At the r²SCAN level, Cl on C's site next to interstitial O in 4H-SiC (P63mc) (in its lowest form at each charge) (remark: not checked against measurements) shows a min eig(P_ij), elastic dipole tensor, q = +3, E_F − E_VBM = 0 (positive for expansion) of 11.4 eV, an elastic dipole P_mid (intermediate eigenvalue, positive for outward expansion of the crystal), charge +3, E_F = VBM of 29.3 eV and a highest principal component of the elastic dipole tensor, P_max (charge state +3, Fermi level at the valence band maximum, positive for expansion of the host) of 48.1 eV.